First-principles data

CsKYSc₈Zr₅N₁₆ (P2/m) by r²SCAN -> density 5.21 g/cc, atomisation energy per atom 6.35 eV per atom, density of states at the Fermi level 0.057 per eV per atom
LiMgBeSi₂B₁₁ (Cmc2₁) by r²SCAN -> density 2.41 g/cc, energy above the convex hull of competing phases 41 meV atom⁻¹, atomisation energy per atom 5.42 eV per atom
Cu8Ni4Fe3AlS16 (P-4) by r²SCAN -> density 4.29 g/cc, energy above the convex hull of competing phases 17 meV atom⁻¹, atomisation energy per atom 4.09 eV per atom, density of states at the Fermi level 0.23 per eV per atom
Li₂Zr₇N₁₀ (C2/m) by r²SCAN -> density 5.51 g/cc, atomisation energy per atom 6.42 eV per atom
Li₆ThZr₂N₆ (P3̄1m) by r²SCAN -> density 5.41 g/cc, atomisation energy per atom 4.94 eV per atom
Sc₂OSe₂ (C2/m) by r²SCAN -> density 4.32 g/cc, energy above the convex hull of competing phases 44 meV atom⁻¹, atomisation energy per atom 5.75 eV per atom
Hf₃N₄ (C2/m) by r2SCAN+rVV10 -> density 10.77 g/cc, energy above the convex hull of competing phases 12 meV atom⁻¹, atomisation energy per atom 7.54 eV per atom [lab value: Hf3N4 (cubic (c-Hf3N4), I-43d): density = 13.06 g/cm³]
HfSe₃ (Pbcn) by rev-vdW-DF2 -> density 7.13 g/cc, energy above the convex hull of competing phases 12 meV atom⁻¹
FeCoAlB (F-43m) by r²SCAN -> density 6.77 g/cc, energy above the convex hull of competing phases 500 meV atom⁻¹, atomisation energy per atom 4.70 eV per atom, density of states at the Fermi level 0.43 per eV per atom
Li₂IrB₂ (P4/mbm) by r²SCAN -> density 7.07 g/cc, energy above the convex hull of competing phases 456 meV atom⁻¹, atomisation energy per atom 4.52 eV per atom, density of states at the Fermi level 0.36 per eV per atom
CsAgPaSbSe₂ (Cmcm) by r²SCAN -> density 6.30 g/cc, energy above the convex hull of competing phases 47 meV atom⁻¹, atomisation energy per atom 3.97 eV per atom
MgZn4S5 (I-4m2) by r²SCAN -> density 3.67 g/cc, energy above the convex hull of competing phases 14 meV atom⁻¹, atomisation energy per atom 3.34 eV per atom